Simulation summary

Calculations on B in an interstitial site at the Ti(0001)/tetragonal MoSi2(110) coincidence interface (solute coverage 1 atom per 0.71 nm², 4:9 coincidence cell, 0.1° rotation, Ti strained 2.8% and 2.5%) with RPBE (remark: not checked against measurements; an idealized interface, with no sites tried inside the Ti; a lower, rearranged form isn't counted) yield a most negative segregation energy from an interstitial site in bulk MoSi2 (negative if segregation is favoured) of -2.04 eV.